DD-r²SCAN predicts that Zr on Mg's site in MgO [Fm-3m] (net spin 0 μB at charge +2 and 1 μB at charge +1) has a configuration-coordinate difference ΔQ between the q = +2 and q = +1 equilibrium geometries of 1.13 amu^½ Å and a max. atomic displacement, +2/+1 of 0.11 Å.
HISS gives Ni at the Hf position (NiHf) in zircon-type HfSiO4 (N↑ − N↓ equivalent to 3 μB at q = +1 and 2 μB at q = 0) a configuration-coordinate difference ΔQ between the q = +1 and q = 0 equilibrium geometries of 1.87 amu^½ Å and a max. atomic displacement, +1/0 of 0.12 Å.
HISS predicts that W on In's site in zinc-blende InP [F-43m] (net spin 2 μB at charge +1 and 1 μB at charge 0) has a configuration-coordinate difference ΔQ between the q = +1 and q = 0 equilibrium geometries of 1.39 amu^½ Å and a max. atomic displacement, +1/0 of 0.04 Å.
HISS gives Sr at the Zr position (SrZr) in baddeleyite (ZrO2) (total magnetization (μB): 0 for q = 0, 1 for q = -1, metastable minimum for q = -1) (remark: one charge is never the lowest (negative U)) a configuration-coordinate difference ΔQ between the q = 0 and q = -1 equilibrium geometries of 7.30 amu^½ Å and a max. atomic displacement, 0/-1 of 1.41 Å.
DD-r²SCAN predicts that Au at the Si position (AuSi) in beta-SiC (N↑ − N↓ equivalent to 1 μB at q = +2 and 2 μB at q = +1) has a configuration-coordinate difference ΔQ between the q = +2 and q = +1 equilibrium geometries of 0.66 amu^½ Å and a max. atomic displacement, +2/+1 of 0.05 Å.
DD-r²SCAN gives the complex formed by a vacancy on the In sublattice and Mg at the Zn position (VIn–MgZn) in ZnGaInO4 [P2/m] (cation-ordered structure, In site coordinated by 6 O, average distance 2.19 Å, total magnetic moment 2 μB for q = -1 and 1 μB for q = -2) (remark: the same atoms are lower as another defect) a configuration-coordinate difference ΔQ between the q = -1 and q = -2 equilibrium geometries of 3.05 amu^½ Å and a max. atomic displacement, -1/-2 of 0.19 Å.
r2SCAN gives Bi on Zn's site in wurtzite ZnO [P63mc] (net spin 0 μB at charge +3 and 1 μB at charge +2) (remark: one charge would lose its carrier to a band) a configuration-coordinate difference ΔQ between the q = +3 and q = +2 equilibrium geometries of 5.76 amu^½ Å and a max. atomic displacement, +3/+2 of 0.60 Å.
HSE06 gives In-on-Hf substitutional defect near the amorphous HfO2/amorphous In2O3 heterointerface (z = 1.3 Å into a-HfO2 (z = 0 at interface 1), bonding neighbors: 6 O) (remark: one site in one model; one charge is only metastable; involves a charge at which the stack's own anions bond to each other; not converged with the cell's size; this method missed its lab check; includes rebonding) a configuration-coordinate difference ΔQ between the +1 and 0 charge states of 15.9 amu^½ Å.
HISS predicts that Os at the In position (OsIn) in c-In2O3 (In site with 6 O ligands, mean bond length 2.19 Å, net spin moment 2 μB when the charge is +3 and 3 μB when it is +2, metastable geometry at charge +2) has a configuration-coordinate difference ΔQ between the q = +3 and q = +2 equilibrium geometries of 2.59 amu^½ Å and a max. atomic displacement, +3/+2 of 0.16 Å.
HISS predicts that the complex formed by a C substitutional and a C substitutional (CSi–CSi) in Si-I (N↑ − N↓ equivalent to 0 μB at q = 0 and 1 μB at q = -1) (remark: the spin is unsure; may be a broken-symmetry spin state; the pair isn't bound at some charges) has a configuration-coordinate difference ΔQ between the q = 0 and q = -1 equilibrium geometries of 0.92 amu^½ Å and a max. atomic displacement, 0/-1 of 0.08 Å.
DD-r²SCAN predicts that Y at the Ge position (YGe) in α-quartz GeO2 (N↑ − N↓ equivalent to 2 μB at q = +1 and 1 μB at q = 0) (remark: it has rearranged away from the named sites; the same atoms are lower as another defect; the spin is unsure) has a configuration-coordinate difference ΔQ between the q = +1 and q = 0 equilibrium geometries of 11.09 amu^½ Å and a max. atomic displacement, +1/0 of 0.81 Å.
HSE06 gives N on O's site next to a vacancy of O in α-Al2O3 [R-3c] (net spin 0 μB at charge +3 and 1 μB at charge +2, in a metastable form at charge +2) (remark: it has rearranged away from the named sites) a configuration-coordinate difference ΔQ between the q = +3 and q = +2 equilibrium geometries of 6.13 amu^½ Å and a max. atomic displacement, +3/+2 of 1.34 Å.
DD-r²SCAN predicts that N at the O position (NO) in anatase (TiO2) (N↑ − N↓ equivalent to 1 μB at q = 0 and 0 μB at q = -1) (remark: one charge is never the lowest (negative U)) has a configuration-coordinate difference ΔQ between the q = 0 and q = -1 equilibrium geometries of 1.67 amu^½ Å and a max. atomic displacement, 0/-1 of 0.12 Å.
HISS predicts that a vacancy on the Zn sublattice (VZn) in zinc blende ZnSe [F-43m] (N↑ − N↓ equivalent to 1 μB at q = -1 and 0 μB at q = -2) has a configuration-coordinate difference ΔQ between the q = -1 and q = -2 equilibrium geometries of 4.36 amu^½ Å and a max. atomic displacement, -1/-2 of 0.30 Å.
HSE06 gives Ga-on-Si substitution near the Si3N4/polar GaN interfaces (5.0 Å into the amorphous Si3N4 from interface 2, the N face, (000-1), of GaN against Si3N4, at a site bonded to 4 N) (remark: one site in one model; involves a charge at which the stack's own anions bond to each other; this method missed its lab check; includes rebonding) a configuration-coordinate difference ΔQ between the +1 and 0 charge states of 5.1 amu^½ Å.
HSE06 predicts that Si on As's site next to a vacancy of As in zinc-blende GaAs [F-43m] (net spin 1 μB at charge +1 and 0 μB at charge 0) (remark: one charge is never the lowest (negative U)) has a configuration-coordinate difference ΔQ between the q = +1 and q = 0 equilibrium geometries of 9.37 amu^½ Å and a max. atomic displacement, +1/0 of 0.83 Å.
r2SCAN predicts that Sc at the Hf position (ScHf) in ferroelectric orthorhombic HfO2 (N↑ − N↓ equivalent to 2 μB at q = +1 and 1 μB at q = 0) (remark: the same atoms are lower as another defect; one charge would lose its carrier to a band) has a configuration-coordinate difference ΔQ between the q = +1 and q = 0 equilibrium geometries of 2.52 amu^½ Å and a max. atomic displacement, +1/0 of 0.12 Å.
HISS gives Sb at the Hf position (SbHf) in ordered Hf0.5Zr0.5O2 [Pc] (total magnetization (μB): 1 for q = -2, 0 for q = -3, metastable minimum for q = -2) (remark: one charge is never the lowest (negative U); the same atoms are lower as another defect) a configuration-coordinate difference ΔQ between the q = -2 and q = -3 equilibrium geometries of 4.66 amu^½ Å and a max. atomic displacement, -2/-3 of 0.41 Å.
r2SCAN gives the H interstitial (H_i) in zircon (ZrSiO4) (total magnetization (μB): 1 for q = 0, 0 for q = -1, metastable minimum for q = 0) (remark: one charge is never the lowest (negative U)) a configuration-coordinate difference ΔQ between the q = 0 and q = -1 equilibrium geometries of 2.61 amu^½ Å and a max. atomic displacement, 0/-1 of 0.66 Å.
HSE06 predicts that H interstitial near the amorphous La2O3/amorphous HfO2 interface (amorphous HfO2 layer, 5.2 Å away from interface 1, bonded to 1 oxygen when the charge is +1 and to 3 hafnium when it is -1) (remark: one site in one model; this method missed its lab check; includes rebonding) has a configuration-coordinate difference ΔQ between the +1 and -1 charge states of 20.1 amu^½ Å.
r2SCAN predicts that Re at the Ga position (ReGa) in zinc blende GaP (N↑ − N↓ equivalent to 0 μB at q = 0 and 1 μB at q = -1) has a configuration-coordinate difference ΔQ between the q = 0 and q = -1 equilibrium geometries of 1.96 amu^½ Å and a max. atomic displacement, 0/-1 of 0.12 Å.
HSE06 predicts that interstitial O near the interface of amorphous HfO2 on amorphous In3GaZn2O8 (5.1 Å into the amorphous HfO2 from interface 1, bonded to 3 Hf + 1 O at charge +2, bonded to 3 Hf at charge -2) (remark: one site in one model; one charge is only metastable; the glass itself may hold the carrier; the defect moves or rebonds away from this site; this method missed its lab check; includes rebonding) has a configuration-coordinate difference ΔQ between the +2 and 0 charge states of 10.4 amu^½ Å.
r2SCAN gives C at the N position (CN) in cubic BN (N↑ − N↓ equivalent to 0 μB at q = +1 and 1 μB at q = 0) (remark: one charge would lose its carrier to a band) a configuration-coordinate difference ΔQ between the q = +1 and q = 0 equilibrium geometries of 0.45 amu^½ Å and a max. atomic displacement, +1/0 of 0.08 Å.
HISS gives a vacancy on the Al sublattice (VAl) in rhombohedral AlLaO3 [R-3c] (N↑ − N↓ equivalent to 1 μB at q = -2 and 0 μB at q = -3) (remark: one charge is never the lowest (negative U)) a configuration-coordinate difference ΔQ between the q = -2 and q = -3 equilibrium geometries of 3.69 amu^½ Å and a max. atomic displacement, -2/-3 of 0.20 Å.